Computed values

At the PBEsol level, Ag8V5Ti in Amm2 (remark: doubtful: the cell and its end members may not have kept one structure) shows an energy of mixing from Ti3Ag4 and V3Ag4 in the I4/mmm structure of 113.8 meV/atom.